Calculated properties

Crystal	Space group	System	Method	Remark	Vacuum work function [eV]	measured
C	No. 69	atomically thin sheet, thickness of 3 layers	DFT (PBEsol)	doubtful	4.46	C (graphene): work function 4.5 eV (monolayer, undoped)
B$_{6}$C$_{3}$SeS$_{2}$	-	neutral S on the B site (3-fold site) in a sheet, 36-atom supercell	DFT (PBEsol)	doubtful	3.32	-